orthorhombic CoCu3Ni3 [Imm2, #44]
functional: r²SCAN
net magnetization: 0.4 μ_B/atom

rhombohedral FeCl2F6 [R-3, #148]
functional: LDA+U
net magnetization: 0.2 μ_B/atom

tetragonal CrAu2 [I4/mmm, #139], ε_[001] = -1.2%, uniaxial
functional: r2SCAN+rVV10
net magnetization: 0.0 μ_B/atom

VNiSi3 [Cmmm]
functional: r2SCAN+rVV10
net magnetization: 0.4 μ_B/atom

trigonal VSe2 (vanadium diselenide) [P-3m1, #164], AFM, alternating (0001) planes
functional: rev-vdW-DF2
remark: doubtful
net magnetization: 0.0 μ_B/atom

cubic TlMnF3 (thallium manganese fluoride) [Pm-3m, #221], ε_[001] = +1%, uniaxial
functional: AM05
net magnetization: 0.0 μ_B/atom

triclinic InCrBF6 [P1, #1], 120° spin spiral
functional: HSE06
net magnetization: 0.0 μ_B/atom

trigonal InMnVF6 [P312, #149], uniaxial ε_[11-20] = -3.6%, ε⊥ = 0
functional: HSE06
net magnetization: 0.8 μ_B/atom

Ti2CoPt2CuAl2 [P-4m2], +1.5% shear strain between [001] and [100]
functional: PBEsol
remark: not the ground state
net magnetization: 0.2 μ_B/atom

hexagonal MnNbGaC [P-6m2, #187]
functional: PBEsol
net magnetization: 0.2 μ_B/atom

hexagonal MoMnNi6 [P-6m2, #187]
functional: N12
net magnetization: 0.5 μ_B/atom

tetragonal CoPt2Ni5 [I4/mmm, #139], ε_[001] = +0.75%, uniaxial
functional: r²SCAN
net magnetization: 0.8 μ_B/atom

Fe2Co2In [R-3m]
functional: PBEsol
net magnetization: 1.6 μ_B/atom

orthorhombic TaRuCoNi [Pmmm, #47]
functional: PBEsol
net magnetization: 0.2 μ_B/atom

orthorhombic ZnVAlO4 [Imma, #74], AFM, alternating (110) planes
functional: r²SCAN
net magnetization: 0.0 μ_B/atom

hexagonal MnNiGe [P6_3/mmc, #194], up-down-up-down spin configuration
functional: MVS
net magnetization: 0.0 μ_B/atom